{"formula": "wurtzite AlN", "sg": "P63mc", "case": "Y on Al's site next to Zn on Al's site, charge +1, spin 1, about C1 symmetry, nucleus: N with 3 Al at 1.91 Å and 1 Zn at 2.19 Å, 3.31 Å from the atom with the most spin", "xc": "r2SCAN on HSE06 geometries", "C_Q(¹⁴N) [MHz]": 4.53, "Voronoi spin population of the atom [electrons]": 0.487}